Simulation summary

At the r2SCAN meta-GGA level, F at the Ir(111)/α-Al₂O₃(0001) coincidence interface with Al-terminated α-Al₂O₃ (1 solute per 0.77 nm², 3:1 surface unit cell match, twist angle 30°, Al₂O₃ strain -1.1% and -1.1%) (remark: not checked against measurements; an idealized interface, with no sites tried inside the Al2O3; the cell's two interfaces act on each other across the thin layer) shows a free-surface segregation energy from a substitutional site in bulk Ir (negative if bound) (solute on the Ir fracture surface) of -4.33 eV.
According to rev-vdW-DF2, the reaction SiO* → O* + Si* on Mo(111) (remark: not checked against measurements) has a reaction energy (each species adsorbed separately) of -0.41 eV.
According to B2GP-PLYP-D3(BJ)//ωB97X-D3(BJ), the gas-phase dissociative ionization e⁻ + MoCl3(OtBu) → MoCl3 + OtBu⁺ (rearranged) + 2 e⁻ (remark: not checked against measurements) has a thermochemical threshold energy at 0 K of 9.54 eV.
At the PBEsol on r2SCAN+rVV10 geometries level, a substrate-free HfO₂ film 6 cation layers thick, cut parallel to the (-111) plane of the monoclinic P21/c crystal (bare, doped with 1 Zr for Hf per 44 Å² cell, dopants in the second cation layer) (remark: the same calculation in r2SCAN+rVV10 missed its lab check) shows a segregation energy from the film's middle (negative if favorable) of 0.000 eV per Zr.
According to scalar-relativistic PBE0, the H–F pair (neutral atoms, isolated) (lowest state found, referenced to the free atoms) (remark: not checked against measurements) has an interaction energy (0.6 Å apart) of 1.696 eV, an interaction energy (0.7 Å apart) of -3.315 eV and an interaction energy (0.8 Å apart) of -5.344 eV.
At the rev-vdW-DF2 level, F adlayer on the Si-terminated Mo₃Si(110) surface (surface cell area 1.35 nm²) (remark: not checked against measurements; the surface itself rearranges; may be far too high, as forms that rebuild the surface were set aside) shows a mean formation energy per adsorbate (17.7 per nm², against F2(g)) of -3.58 eV and a mean formation energy per adsorbate (19.2 per nm², against F2(g)) of -3.51 eV.
At the transition-state theory on optB88-vdW//r2SCAN+rVV10 level, the reaction O-H* + HfCp2Cl2 → O-Hf(C5H5)2Cl* + HCl (HfCp2Cl2 = dichlorobis(cyclopentadienyl)hafnium) at a full inhibitor layer of acetylacetone (enol) (bound by Hacac + OH* → C5H7O2* + H2O; 3.3 per nm²) on a-HfO₂ slab with 6.7 surface OH per nm² (A = 1.19 nm², P = 10 Pa) (remark: not checked against measurements; from a constrained structure, not a true saddle; one patch of a glass that a learned potential made; with estimated vibrations) shows a log10 of the rate constant of the reaction from the adsorbed state in s⁻¹ (250 °C) of -20.7.
At the r2SCAN meta-GGA level, tetragonal (P42/nmc) HfO2 with Si on 6.25% of the cation sites and uncompensated vacancies on 1.56% of the O sites (stress-free, one quasi-random Hf30Si2O63 cell) (remark: not checked against measurements; the tetragonal cell is distorted, and is tetragonal only on average) shows a mean optical permittivity of 4.78.
According to HSE06 hybrid DFT, an O vacancy with added Cl near the interface of amorphous Al2O3 on bixbyite In2O3(001) (1.9 Å into the amorphous Al2O3 from interface 1) (remark: one site in one model) has a net spin moment (charge state +1) of 0.00 μB, a length of the Cl atom's shortest bond, to Al (charge state +1) of 2.191 Å and an intrinsic atomic orbital (IAO) charge of the Cl atom (charge state +1) of -0.14 e.
According to HSE06 hybrid DFT, Hg on Ga's site in beta-Ga2O3 in C2/m (on the Ga site with 6 O neighbours at a mean 2.00 Å, net spin 2 μB at charge +1 and 1 μB at charge 0) (remark: such barriers missed their lab check, and real ones can be far lower) has a Marcus capture barrier (electron capture at charge +1) of 1.53 eV.
At the HSE06 on r2SCAN+rVV10 geometries level, substitutional Y on the Al site at the 180° domain wall lying in the (21-30) plane of wurtzite AlN (inversion domain boundary (IDB*) stepping via migration of its kinks, kink spacing 2½ cells, -2% biaxial strain normal to the polar axis, q = 0, 81 Å² of wall per defect) (remark: not checked against measurements) shows a barrier for the wall to step through the defect (easier direction) of 0.991 eV, a barrier for the wall to step through the defect (harder direction) of 1.038 eV, a highest overall climb for the wall to pass the defect (easier direction) of 1.442 eV, a highest overall climb for the wall to pass the defect (harder direction) of 1.478 eV and a barrier for the same area of wall without the defect of 1.235 eV.
At the LAK on r2SCAN geometries level, a Zn atom (bonded to 4 O; 2.60 Å from the defect) at interstitial H (charge +1; as a hydroxyl; nearest metals Ga at 2.5 Å, Zn at 2.6 Å, In at 2.8 Å, In at 2.8 Å and In at 3.0 Å) in a-In–Ga–Zn–O with cation ratio In:Ga:Zn = 2:2:1 (remark: such values missed their lab check; a learned potential made the glass) shows a quadrupole coupling C_Q of ⁶⁷Zn of -19.5 MHz.
At the r2SCAN+rVV10 level, H₂O/W₂N(001) (clean surface, tetragonal β-Mo₂N-type phase) (molecularly adsorbed at 0.68 per nm²) (remark: the surface is metastable, as it has a lower form) shows a net Bader charge on the adsorbate of 0.00 e and a work function change on adsorption of -0.29 eV.
According to RPBE on rescaled rev-vdW-DF2 geometries, subsurface interstitial O under the Cu(111) surface (the most weakly bound atom of an adsorbed layer of 15.8 O atoms/nm² (8 per cell), with the others left on the surface, most stable site 2.15 to 4.3 Å deep) (remark: the same calculation in rev-vdW-DF2 missed its lab check on pure metals; metastable, as a structure with a displaced host atom lies over 1 eV lower; reference state: magnetic, but relaxed without spin; reference state: metastable, as a structure with a displaced host atom lies over 1 eV lower) has an energy relative to O on the surface of -1.61 eV.
According to binary-encounter-Bethe (BEB) theory on Hartree-Fock orbitals with an ωB97M-V threshold, gaseous MnOBr (name: bromooxomanganese) (remark: not checked against measurements; its ionization threshold is unsure; Hartree-Fock's electronic state may differ from DFT's; spin-contaminated) has a total electron-impact ionization cross section at 12 eV of 0.342 Å², a total electron-impact ionization cross section at 15 eV of 1.56 Å², a total electron-impact ionization cross section at 20 eV of 3.47 Å², a total electron-impact ionization cross section at 30 eV of 5.93 Å², a total electron-impact ionization cross section at 50 eV of 7.86 Å² and a total electron-impact ionization cross section at 70 eV of 8.26 Å².
According to harmonic transition-state theory on rev-vdW-DF2, the reaction IrCl2* + H* → IrCl* + HCl* on Ir(111) (remark: this method missed its lab check on barriers; a bond is so stretched that an adsorbate may be little more than its pieces) has a log10 of the forward rate constant in s⁻¹ (200 °C, per site at unit coverages) of 2.6, a log10 of the forward rate constant in s⁻¹ (300 °C, per site at unit coverages) of 4.5 and a log10 of the forward rate constant in s⁻¹ (400 °C, per site at unit coverages) of 5.8.